With BLYP, we obtain for gamma-CuBr in F-43m (+1.6% uniaxial strain along [110], other dimensions held) an energy relative to the unstrained structure of 1.079 meV per atom and an applied uniaxial stress (σ > 0 for tension) of 0.773 GPa.